DFT results

When InAl3Sb2As2 (Cm) (+1.6% biaxial strain in the (010) plane) is calculated with PET-MAD-S 1.6+D3(BJ) (machine-learned potential), the frequency of the lowest Γ-point optical mode (negative values denote imaginary frequencies) is 43.72 1/cm.
We ran HSEsol on MgTiZnGa (Pmmm) and found that its frequency of the lowest Γ-point optical mode (negative values denote imaginary frequencies) is 136.0 1/cm.
When NbFe$_2$Ni (P4/mmm, #123) (P = 2.5 GPa) is calculated with PBEsol, the frequency of the lowest Γ-point optical mode (negative values denote imaginary frequencies) is 183.9 1/cm.
We ran HISS on AlB2-type zirconium boride (+1.5% [0001]/[1$\bar{1}$00] shear strain) and found that its frequency of the lowest Γ-point optical mode (negative values denote imaginary frequencies) is 472.2 1/cm.